- amorphous 10:1:1 indium-gallium-zinc oxide, O atom (of a hydroxyl; neighbours Zn at 2.16 Å (which has 4 O), In at 2.31 Å (6 O), In at 2.34 Å (6 O); H at 0.980 Å; 0.98 Å from the defect) at interstitial H (charge -1; as a hydroxyl; nearest metals Zn at 2.5 Å, In at 2.6 Å, In at 2.6 Å, In at 3.0 Å and In at 3.3 Å): LAK on r2SCAN geometries (remark: such values missed their lab check; a learned potential made the glass; it may ionize in a larger cell; metals trap two of the electrons, and in HSE06 such forms are almost never as stable as charge +1) ¹⁷O quadrupole coupling C_Q (eQV_zz/h) -5.98 MHz, quadrupolar asymmetry parameter η<sub>Q</sub> 0.72
- Ru cluster of 6 atoms on β-Si<sub>3</sub>N<sub>4</sub>(10-10) carrying 4.5 NH<sub>2</sub>/nm² and 4.5 NH/nm², most favorable adsorption geometry found, cluster unreacted with the surface: HSE06+D3(BJ)//r2SCAN+rVV10 (remark: the same calculation in r2SCAN+rVV10 missed its lab check) average binding energy per atom of the supported cluster, free-atom reference (positive = bound) 3.38 eV, energy required to break up into separate 4- and 2-atom clusters on the surface 3.45 eV
- amorphous 1:3:2 indium-gallium-zinc oxide, Ga atom (bonded to 4 O; 3.21 Å from the defect) at an O vacancy holding two H (charge +2; as one H on metal and a hydroxyl; the missing O was bonded to 2 Ga and 1 Zn; nearest metals Ga at 1.7 Å, Zn at 1.9 Å, Ga at 2.5 Å, Ga at 3.1 Å and In at 3.5 Å): LAK on r2SCAN geometries (remark: such values missed their lab check; a learned potential made the glass; the sign means little, as η is near 1) nuclear quadrupole coupling constant C_Q of ⁷¹Ga 18.1 MHz
- gas-phase dissociative ionization e⁻ + AlH(NHtBu) → Al(NHtBu) + H⁺ + 2 e⁻: B2GP-PLYP-D3(BJ)//ωB97X-D3(BJ) (remark: not checked against measurements) thermodynamic threshold energy at 0 K 15.33 eV
- H-passivated Si(100)-2×1 with each dimer atom bonded to one H, reaction MoOF4 → MoOF4* (in which the surface's Si-H bond parts), 1.18 nm² supercell: optB88-vdW//r2SCAN+rVV10 (remark: not checked against measurements; other bonds change too; the path was followed in a higher electronic state) reaction energy to the adsorbed products, relative to the separated reactants -0.76 eV
- CHCHCHCHCCCHCH* → CHCHCCCHCH* + C<sub>2</sub>H<sub>2</sub>* reaction on silicon-terminated IrSi(011) (axes b < a < c): rev-vdW-DF2 (remark: not checked against measurements) ΔE of reaction with adsorbates at infinite separation -0.13 eV
- gaseous YF⁺, doublet, cation of: yttrium monofluoride: ωB97X-D3(BJ) zero-point energy 0.044 eV, harmonic wavenumber (ω<sub>e</sub>) 704 cm⁻¹
- reaction Mo((CH3)3CN)2(N(CH3)2)2(g) + 12 H2O(g) → Mo(s) + 12 CO(g) + 27 H2(g) + 2 N2(g): rev-vdW-DF2 (remark: this method missed its lab check, putting depositions too far uphill) reaction energy (electronic) 25.87 eV, Gibbs free energy of reaction at 200 °C and 1 bar partial pressure of each gas 2.66 eV, Gibbs free energy of reaction at 300 °C and 1 bar partial pressure of each gas -0.96 eV, Gibbs free energy of reaction at 400 °C and 1 bar partial pressure of each gas -4.63 eV
- dissociation of adsorbed (CH₃)₂NNH₂ into adsorbed CH₃N(CH₂)NH₂ and H on F-precovered Ir(111) (11.6 F atoms per nm²), 1.03 nm² surface supercell: harmonic transition-state theory on optB88-vdW//rev-vdW-DF2 (remark: the same calculation in rev-vdW-DF2 missed its lab check on clean surfaces' barriers; may be too fast, as any rise to the separated fragments isn't counted) log10 of the forward rate constant in s⁻¹ at 200 °C 8.7, log10 of the forward rate constant in s⁻¹ at 300 °C 9.5, log10 of the forward rate constant in s⁻¹ at 400 °C 10.0
- 2H-aluminum nitride, Al-site vacancy, charge -2, spin 1/2, about Cs symmetry, nucleus: Al with 4 N at 1.88 to 1.90 Å, 4.62 Å from the atom with the most spin, mean of 2 alike: HSE06 net spin within the atom's Voronoi cell 0.003 electrons, atomic p spin population ρ<sub>p</sub> (PAW sphere) 0.002 electrons, d-orbital spin population in the atom's PAW sphere 0.001 electrons
- the aqueous cleavage of the Ge-H bond of GeH3-H by OH⁻, 3 further explicit waters, etchant at 1 mol/L, associative path: DLPNO-CCSD(T)/CBS//B3LYP-D4 plus ωB97M-V/SMD solvation (remark: this method missed its lab check) Gibbs free energy of the reactant complex relative to the separated reactants at 25 °C 29.9 kJ mol⁻¹, Gibbs energy change from the separated reactants to the first intermediate (adduct) at 25 °C 113.3 kJ mol⁻¹, Gibbs free energy of the second intermediate (bond cleaved, new group on the central atom) relative to the separated reactants at 25 °C 117.2 kJ mol⁻¹, relative Gibbs energy of the third transition state (hydrogen transfer, 25 °C, separated reactants = 0) 118.6 kJ mol⁻¹, G<sub>rel</sub> of the product complex (25 °C, reference: infinitely separated reactants) 14.7 kJ mol⁻¹
- bare Ru(0001), Cl atom (bonded to Si) of intact adsorbed SiCl2, coverage 0.99 per nm²: r2SCAN ΔSCF on r2SCAN+rVV10 geometries (remark: not checked against measurements; at best metastable, as a reacted form is lower) BE(Cl 2p3/2) + Φ(adsorbate-free surface) − BE(Cl 2p3/2, Cl bonded to Si in SiCl<sub>2</sub> gas) -2.34 eV, Cl 2p3/2 XPS shift due to initial-state effects, relative to Si-bound Cl in SiCl<sub>2</sub> vapor, after adding the work function of the surface without adsorbate -0.08 eV, final-state component ΔE<sub>final</sub> of the Cl 2p3/2 shift from Cl bonded to Si in SiCl<sub>2</sub> gas, after addition of the work function of the surface without adsorbate -2.26 eV
- the aqueous cleavage of the Si-O bond of Si(OH)3-OPO(OH)2 (a cluster model of phosphosilicate glass) by water, 3 further explicit waters, in pure water, associative path: PBE0-D3(BJ)/SMD//B3LYP-D4 (remark: this method missed its lab check; the change with temperature is unreliable) log10 k (Eyring, per bond, k in s⁻¹, 80 °C, pure water) 5.4, log10 k (Eyring, per bond, k in s⁻¹, 160 °C, pure water) 6.7
- bare RuAl(110), C atom (bonded to 3 H and C; one of 2 alike) of intact adsorbed ZnEt2, coverage 1.00 per nm²: r2SCAN ΔSCF on r2SCAN+rVV10 geometries (remark: its lab check passed, but had no case like this; at best metastable, as a reacted form is lower) binding energy E<sub>b</sub> of the carbon 1s level with respect to the Fermi energy after calibration to one experimental line 284.37 eV
- reaction B(NH<sub>2</sub>)<sub>2</sub>(NHB(OH)<sub>2</sub>) + H<sub>2</sub>O → B(NH<sub>2</sub>)<sub>3</sub> + B(OH)<sub>3</sub> in aqueous solution, 1 molar in pure water, molecules treated as undissociated, explicit solvent omitted: ωB97M-V/SMD//B3LYP-D4 (remark: checked against only a few measurements) free energy of reaction ΔG<sub>r</sub> (T = 25 °C) -36.5 kJ mol⁻¹, electronic reaction energy -14.1 kJ mol⁻¹
- amorphous SiO2 with 4.1 OH per nm², reaction O-H* + O-Hf(NEtMe)3* → (O)2Hf(NEtMe)2* + HNEtMe (later ligand exchange; following O-H* + Hf(NEtMe)4 → O-Hf(NEtMe)3* + HNEtMe; the grafted Hf is bonded to one O of the surface), 1.45 nm² cell: transition-state theory on ωB97M-V//r2SCAN+rVV10 (remark: r2SCAN+rVV10 missed its lab check on barriers; may be largely strain; one patch of a glass that a learned potential made) decadic logarithm of the kinetic constant for passing over the barrier, k in s⁻¹, at 100 °C 11.0, decadic logarithm of the kinetic constant for passing over the barrier, k in s⁻¹, at 200 °C 11.5, decadic logarithm of the kinetic constant for passing over the barrier, k in s⁻¹, at 300 °C 11.8, decadic logarithm of the kinetic constant for passing over the barrier, k in s⁻¹, at 400 °C 12.1
- wurtzite GaN alloyed with Li and Si at 4.17% and 8.33% of the cation sites, respectively, stress-free, Ga<sub>42</sub>Si<sub>4</sub>Li<sub>2</sub>N<sub>48</sub> SQS supercell, one configuration, monodomain: LDA (remark: not checked against measurements) elastic stiffness constant C<sub>11</sub> 355 GPa, elastic stiffness constant C<sub>12</sub> 132 GPa, elastic stiffness constant C<sub>13</sub> 98 GPa, elastic stiffness constant C<sub>33</sub> 399 GPa, elastic stiffness constant C<sub>44</sub> 96 GPa
- isolated system of one neutral magnesium atom and one neutral nickel atom, most stable electronic state found, E = 0 for the dissociated atoms: scalar-relativistic ωB97M-V (remark: not checked against measurements) interatomic potential energy U(r) at r = 0.45 Å 903.4 eV, interatomic potential energy U(r) at r = 0.5 Å 663.5 eV, interatomic potential energy U(r) at r = 0.6 Å 381.3 eV, interatomic potential energy U(r) at r = 0.7 Å 232.1 eV, interatomic potential energy U(r) at r = 0.8 Å 142.0 eV, interatomic potential energy U(r) at r = 0.9 Å 85.92 eV
- titanium disilicide (TiSi<sub>2</sub>) in No. 70, interstitial Si, a < b < c axis setting: r2SCAN + dilute-defect thermodynamics (remark: not checked against measurements; a host atom left its site as it relaxed) low-temperature effective formation energy at exact stoichiometry 2.36 eV
- second transition state of Al-O bond breaking during aqueous etching of Al<sub>2</sub>O<sub>3</sub> with HCl (modeled by the Al(OH)<sub>2</sub>(H<sub>2</sub>O)-OAl(OH)<sub>2</sub>(H<sub>2</sub>O) cluster), 3 further explicit waters, etchant at 1 mol/L, its parts already together, a path on which the metal first binds the new group; at this point: Al-O breaks: ωB97M-V/SMD//B3LYP-D4 Wiberg bond index of the Al–O bond to the leaving group 0.10, IAO partial charge of the central Al 1.35 e, leaving-oxygen IAO charge -0.90 e
- 12.5 cat.% Mo-doped tetragonal HfO<sub>2</sub> (P42/nmc) with compensating vacancies on 6.25% of cation sites, 0 GPa, Hf<sub>26</sub>Mo<sub>4</sub>O<sub>64</sub> quasirandom supercell, single configuration: HSE06 on r2SCAN+rVV10 geometries (remark: the same calculation in r2SCAN+rVV10 missed its lab check; the tetragonal cell is distorted, and is tetragonal only on average) total energy relative to the ferroelectric orthorhombic phase (Pca21) -7.3 meV per formula unit
- Cl at an interstitial site in amorphous In-Ga-Zn oxide (In:Ga:Zn = 2:1:2 at. ratio), relative to ½Cl<sub>2</sub> with E<sub>F</sub> at the conduction band minimum, for a site whose q = -1 configuration is chloride, Cl bridging Zn at 2.57 Å and In at 2.58 Å: r2SCAN (remark: a learned potential made the glass; not checked against measurements; one site in one model) formation energy at charge -1 -1.42 eV
- Sb-substituted Si<sub>3</sub>Ge (P-4m2, 12.5% of the Ge sublattice, dopant concentration 1.5×10²¹ cm⁻³), ordered alloy supercell, periodic charge-neutral doping, pristine r2SCAN lattice constants, SOC not included: HSE06 on r2SCAN geometries (remark: this method missed its lab check) optical effective mass m*<sub>opt</sub> from rigidly filling the undoped host's conduction band with as many electrons 0.446 m0, ħω_p (unscreened, undoped host in the RBA, equal electron density) 2.16 eV
- amorphous InGaZnO4 of low density (5.53 g/cm³), O atom (bonded to 2 Ga and 1 Zn; 2.62 Å from the defect) at interstitial H (charge -1; as H on metal; nearest metals Ga at 1.7 Å, Ga at 2.0 Å, Zn at 2.9 Å, Ga at 2.9 Å and Ga at 3.4 Å): r2SCAN (remark: such values missed their lab check; a learned potential made the glass; usually not the lowest form at this charge; includes a lasting rearrangement of the glass) ¹⁷O quadrupole coupling C_Q (eQV_zz/h) 4.73 MHz, quadrupolar asymmetry parameter η<sub>Q</sub> 0.59
- HfCp(NMe2)3 adsorbed on a free monolayer of h-BN, intact molecule, surface coverage 0.74 nm^-2: r2SCAN+rVV10 closest-contact distance between adsorbate H and surface B atoms not bonded to each other 2.64 Å, largest Hf-C bond length change, adsorbed minus free molecule -0.054 Å, largest Hf-N bond length change, adsorbed minus free molecule 0.025 Å, largest C-H bond length change, adsorbed minus free molecule 0.015 Å
- isolated Al adatom at an Ge-alloyed A-type step edge on Al(111) (Ge in alternate edge sites): r2SCAN+rVV10 (remark: the adatom is metastable, as it's lower once it enters or rearranges the surface; the added element's arrangement is assumed) distance to the nearest Al atom at the step's foot 2.67 Å, unsigned Hirshfeld atomic spin moment at the foot of the step 0.00 μ_B
- isolated system of one neutral strontium atom and one neutral tungsten atom, lowest-energy electronic state found: scalar-relativistic r2SCAN energy spacing of the two most stable electronic configurations identified at an interatomic distance of 2.6 Å 0.31 eV, energy spacing of the two most stable electronic configurations identified at an interatomic distance of 2.8 Å 0.67 eV
- amorphous 1:3:6 indium-gallium-zinc oxide, O atom (of a hydroxyl; neighbours Zn at 1.94 Å (which has 3 O), Zn at 2.01 Å (4 O), Zn at 2.15 Å (4 O); H at 0.994 Å; 0.99 Å from the defect) at interstitial H (charge +1; as a hydroxyl; nearest metals Zn at 2.4 Å, Zn at 2.5 Å, Zn at 2.5 Å, Zn at 2.6 Å and Ga at 2.8 Å), spectral broadening 1 eV, measured ZnO peak used as the energy calibration standard: r2SCAN with half a core hole (remark: such values missed their lab check; a learned potential made the glass) oxygen K-edge photoabsorption onset (defined by σ reaching 0.25 Mb) 533.79 eV, O K-edge XAS intensity-weighted average energy (IWAE, 528–548 eV) 540.21 eV, O K-edge XANES peak energy (peak 1 of 2) 535.6 eV, energy of the 2nd of 2 peaks in the O K-edge XANES 540.1 eV
- OH-terminated amorphous HfO<sub>2</sub> (6.7 OH nm⁻²), (cyclopentadienyl)tris(dimethylamido)hafnium adsorbed on a full inhibitor layer of 1,3-dimethylimidazol-2-ylidene (bound by IMe + H* → C5H9N2*; 0.8 per nm²), 1.19 nm² supercell: rev-vdW-DF2//r2SCAN+rVV10 (remark: not checked against measurements; it binds more strongly between the inhibitors; one patch of a glass that a learned potential made) molecular ΔE<sub>ads</sub> (negative for binding) -1.04 eV
- CH<sub>3</sub>CH* dissociation into CH<sub>2</sub>CH* + H* on ScSi(010) (Sc/Si termination, c < a < b setting): r2SCAN+rVV10//rev-vdW-DF2 (remark: the same calculation in rev-vdW-DF2 missed its lab check) barrier height from the adsorbed reactant to the transition state 0.50 eV
- amorphous Si<sub>42</sub>C<sub>10</sub>O<sub>64</sub> cell representing H-free SiOC with 9 at.% C, one He atom, at the top of the barrier for crossing a ring of 7 Si and 7 O at one periodic cell's bottleneck, centred 2.3 Å from the nearest atom of the undisturbed structure, closest gas–glass contact He–O 2.38 Å: r2SCAN+rVV10 (remark: the glass is a bond-switching model) net atomic charge on He (Bader) -0.02 e, Δr<sub>max</sub> of the host atoms 0.08 Å, deformation energy of the glass 0.02 eV
- α-alumina in No. 167, O-site vacancy neighboring H at an interstitial site, charge 0, spin 1/2, about C1 symmetry, nucleus: O with 4 Al at 1.82 to 2.00 Å, 4.52 Å from the atom with the most spin: r2SCAN on HSE06 geometries (remark: this charge is never the stable one) ¹⁷O quadrupole coupling constant 2.00 MHz, net spin within the atom's Voronoi cell 0.030 electrons